DFT results

ScSnO2 [R-3m], neutral O vacancy, O-rich / r²SCAN / defect formation energy 5.0 eV
Sr3BiO6 [R-3, rhombohedral] / r²SCAN / ΔHf -2.2 eV/atom
(001)-oriented PrIrAl4Si2 surface [P4/mmm, tetragonal] / r²SCAN / specific surface energy 1.0 J/m^2
MgTiAu2 [Fm-3m, cubic] / r²SCAN / ρ 11.30 g/cm³ / decomposition energy ΔEd (compound minus competing phases) 42 meV per atom / cohesive energy per atom 3.81 eV/atom / density of states at the Fermi level 0.62 per eV per atom
Sr5Ti5O13 [P4/m, tetragonal] / r²SCAN / ρ 4.94 g/cm³ / decomposition energy ΔEd (compound minus competing phases) 48 meV per atom / cohesive energy per atom 6.25 eV/atom / density of states at the Fermi level 0.16 per eV per atom
(10-2)-oriented InNb3O9 surface [P21, monoclinic] / r²SCAN+rVV10 / electron affinity at the semilocal level 4.78 eV / semilocal ionisation potential IP = E_vac − EV 8.02 eV
Cu2HgSiSeS3 [Cm] / r²SCAN / electronic part of the relative permittivity at the r²SCAN level 8.63
Sc7SbSe5 [Cmcm, orthorhombic] / r²SCAN+rVV10 (remark: the magnetic order is undecided) / largest atom-resolved magnetic moment 0.15 μ_B / μ0M 0.04 T / modulus of the electron spin polarization P(EF) 14 % / energetic preference for ferromagnetism over the lowest-lying alternative ordering 1 meV per magnetic atom
dolomite-type barium titanium borate [R-3, rhombohedral] / r²SCAN / ρ 4.18 g/cm³ / decomposition energy ΔEd (compound minus competing phases) -13 meV per atom / cohesive energy per atom 6.64 eV/atom
TaCu [P4/nmm, tetragonal] / r²SCAN / magnetic moment 0.0 μB/atom
Ca3Ga4 [Immm] / r²SCAN / shear modulus G 21 GPa / E-modulus 54 GPa
Mo3C2 [R-3c, rhombohedral], C self-interstitial / r²SCAN / single-atom carbon binding energy in the host -0.78 eV / ΔV on adding one C atom 3.8 Å^3 / change in the cell's net magnetic moment due to a single carbon interstitial 0.00 μ_B